Calculated properties

With DFT (PBEsol), we obtain for Ir2CaB2 (space group #70) (r2SCAN structure, axes a < b < c) a ⟨v_F⟩ of 4.88 ×10⁵ m/s.
Calculations on Cu3Ba2P4 (space group #72) (axes c < a < b) with r2SCAN meta-GGA yield a lattice parameter along the a axis of 9.342 Å, a lattice constant b of 12.363 Å and a c-axis length of 6.189 Å.
With HSE06 on r2SCAN+rVV10 geometries, we obtain for Y-doped, O-deficient anatase TiO2 (2 Y_Ti + 1 V_O in 8 f.u.) (lowest arrangement found, stress-free) (remark: the same calculation in r2SCAN+rVV10 missed its lab check; the anatase cell is probably only metastable; the anatase cell is partly reconstructed; these methods wrongly put other TiO2 phases below rutile) an energy relative to rutile of -93.4 meV per formula unit.
Calculations on InGaZnO4 (R3m) with Nb on 6.25% of the Zn sites (7.7×10²⁰ cm⁻³) (crystal with Ga and Zn in separate layers, periodic array of neutral dopants, at the undoped r2SCAN lattice, no spin-orbit coupling) with LAK on r2SCAN geometries (remark: not checked against measurements; dopant states pin the Fermi level, so the carrier count is an estimate) yield a fraction of the conduction band edge state on niobium of 0.4 % and a CBM spin splitting (minority − majority) of 0.012 eV.
Calculations on the transition state of the gas-phase reaction Si(OCH3)3(CH2CH2CH3) + Si(NH2)4 → Si(NH2)(OCH3)2(CH2CH2CH3) + Si(NH2)3(OCH3) (singlet path, step 2 of 2; second reactant: a molecular model of an amino group; surface modeled: silicon nitride) with ωB97X-D3(BJ) yield a magnitude of ν_imag of 92 cm⁻¹ and a sum of Hirshfeld charges on the atoms of the first reactant of -0.02 e.
With HSE06 ΔSCF on r2SCAN+rVV10 geometries, we obtain for an S atom (bonded to H and C, and to Al of the surface) of intact adsorbed MeSH on amorphous Al2O3 with 7.2 OH groups/nm² (coverage 0.90 per nm²) (remark: its lab check passed, but had no case like this; one small patch, and a learned potential made the glass; the surface is metastable, as it has a lower form) a S 2p3/2 core-electron binding energy (CEBE) from the adsorbate-free substrate's vacuum level on a scale anchored to one measured line of 169.67 eV.
Calculations on the aqueous reaction Si(OSiH3)2(NH2)-NHSiH3 + H2O (Si-N bond cleavage, silicon oxynitride cluster model) (3 further explicit waters, in pure water, an alternative to the lowest path found, associative path) with LC-ωPBE-D3(BJ)/SMD//B3LYP-D4 (remark: this method missed its lab check; ωB97M-V's Si-N barriers are far below those from measured etch rates) yield a Gibbs free energy barrier at 25 °C (largest rise from the reactants or any preceding minimum) of 79.7 kJ/mol.
Calculations on wurtzite AlN with 12.5% Zn and 12.5% Sn on the cation sublattice (stress-free, one quasi-random Al36Zn6Sn6N48 cell) with r2SCAN meta-GGA yield an open-circuit longitudinal sound velocity along the c axis of 9.22 km/s.
Calculations on F on O's site next to interstitial H in α-quartz SiO2 (space group P3221) (charge -1, spin 1/2, about C1 symmetry, nucleus: O with 2 Si at 1.59 to 1.68 Å, 3.62 Å from the atom with the most spin) with PBEsol on HSE06 geometries (remark: this charge is never the stable one) yield a ¹⁷O Fermi contact term of -12.8 MHz, an anisotropic ¹⁷O hyperfine coupling constant b (A∥ = a + 2b) of -2.83 MHz, a nuclear quadrupole coupling constant of ¹⁷O of -5.23 MHz and a net spin within the atom's Voronoi cell of 0.024 electrons.
Calculations on the first transition state in the aqueous cleavage of the Si-Sn bond of SiH2(OH)-SnH3 (a cluster model of SiGeSn) by HF2⁻ (3 further explicit waters, etchant at 1 mol/L, direct path with no adduct; at this point: Si-F forms, Si-Sn breaks and 2 H transfers) with ωB97M-V/SMD//B3LYP-D4 yield a Si-Sn Wiberg bond order (bond to the leaving group) of 0.88, an IAO partial charge of the central Si of 0.90 e, an intrinsic atomic orbital (IAO) charge of the departing tin of 0.34 e and a Wiberg bond order of the Si–F bond being formed of 0.14.
Calculations on an O atom (bonded to 1 In and 2 Ga; 3.00 Å from the defect) at an O vacancy holding one H (charge -1; as H on metal; the missing O was bonded to 1 In and 2 Ga; nearest metals Ga at 1.7 Å, Ga at 1.9 Å, In at 2.0 Å, In at 3.2 Å and Ga at 3.2 Å) in amorphous In-Ga mixed oxide with a molar In-to-Ga ratio of 3:1 with r2SCAN meta-GGA (remark: such values missed their lab check; a learned potential made the glass; it may ionize in a larger cell; metals trap two of the electrons, and in HSE06 such forms are almost never as stable as charge +1) yield a C_Q(¹⁷O) of 4.50 MHz and an electric-field-gradient (EFG) asymmetry η of 0.81.
Calculations on R-stacked bilayer MoS2 halfway between the AbA BcB and AbA CaC stackings (at +1% biaxial strain, sites lettered from the bottom, anions in capitals) with r2SCAN+rVV10 (remark: not checked against measurements) yield a total energy minus that of the AbA BcB stacking sequence of 15.10 meV per unit cell and a d_int (distance between the layers' facing atomic planes) of 3.202 Å.
Calculations on Pd2CaGe2 (space group #139) (r2SCAN structure) with HSE06 hybrid DFT yield a product of bulk resistivity and electron mean free path for current along a, with constant mean free path of 11.2 ×10⁻¹⁶ Ω m², a ρλ along the c axis at constant λ of 11.2 ×10⁻¹⁶ Ω m² and a ρλ product (constant mean free path, from the direction-averaged conductivity) of 11.2 ×10⁻¹⁶ Ω m².
Calculations on outward nitrogen transport at the (111)-oriented platinum surface (the most weakly bound atom of an adsorbed layer of 4.2 N atoms/nm² (2 per cell), with the others left on the surface, from its most stable site up to 2.15 Å deep to that on the surface) with rev-vdW-DF2 + harmonic transition-state theory (remark: not checked against measurements) yield a log₁₀(k/s⁻¹) at 200 °C of 10.5, a log₁₀(k/s⁻¹) at 300 °C of 11.0 and a log₁₀(k/s⁻¹) at 400 °C of 11.3.
Calculations on a peroxo species hosting self-trapped holes (charge state +2) in amorphous InGaZnO4 from a 270 K/ps quench (on atoms within a few Å of an O site at the top of the valence band, originally bonded to Ga at 1.82 Å, Zn at 1.86 Å, In at 2.24 Å) with HSE06 (relaxed in HSE06) (remark: a learned potential made the glass; not checked against measurements, and a related check on crystals missed; one site in one model) yield a U_eff of -0.77 eV.
Calculations on the point defect In(Si) in Si (silicon) (in its lowest form at each charge) with DD-r2SCAN yield a relaxation volume in charge state -1 with the Fermi level at the valence band maximum of 11.4 Å3, a relaxation volume for q = -1, E_F at the CBM of 14.2 Å3, a slope of defect formation energy vs. (001) biaxial tensile strain, charge state -1, Fermi level at VBM of -89 meV/% and a linear coefficient of E_f(ε) for uniaxial stress in the [110] direction, ε > 0 in tension, charge state -1, ε_F at the VBM of -42 meV/%.